Ge3SiO8 (P2), neutral Ge vacancy (site 2 of 3), 24-atom cell by DFT-PBEsol => net spin magnetic moment per cell 4 Bohr magnetons, largest on-site spin moment 0.450 Bohr magnetons
Cd2HgCl6, neutral Cd vacancy in a sheet, 27-atom cell by DFT-PBE => net spin magnetic moment per cell 2 Bohr magnetons, largest on-site spin moment 0.245 Bohr magnetons
TiSiC₂ (P3m1), C-site B (next to 3 Si and 1 Ti), 6.25% B substitution by DFT-r2SCAN => net spin magnetic moment per cell 0.999 Bohr magnetons, largest on-site spin moment 0.323 Bohr magnetons
HfZrGe₂O₈ (I4̄), neutral vacancy on the Ge sublattice (site 1 of 2), 24 atoms per supercell by vdW-DF-C09 => net spin magnetic moment per cell 4 Bohr magnetons, largest on-site spin moment 0.708 Bohr magnetons
delta-GaSe (P63mc), Fe substituting for Ga (site 1 of 4), 12.5% Fe by DFT-r2SCAN (remark: doubtful: the moment doesn't fit the electron count, so bands are partly filled on this k-mesh) => net spin magnetic moment per cell 2.562 Bohr magnetons, largest on-site spin moment 2.560 Bohr magnetons
silver hydrogen difluoride (R3̄m), neutral vacancy on the F sublattice, 52 atoms per supercell by DFT-HSE06 => net spin magnetic moment per cell 1 Bohr magnetons, largest on-site spin moment 0.132 Bohr magnetons
MoSSe, Se-site Cl in a sheet, 14.3% Cl substitution by DFT (LDA) => net spin magnetic moment per cell 1 Bohr magnetons, largest on-site spin moment 0.212 Bohr magnetons
α-PbO2-type zinc(II) fluoride, neutral vacancy on the F sublattice, 24 atoms per supercell by DFT-PBE (remark: doubtful) => net spin magnetic moment per cell 0.000 Bohr magnetons, largest on-site spin moment 0.000 Bohr magnetons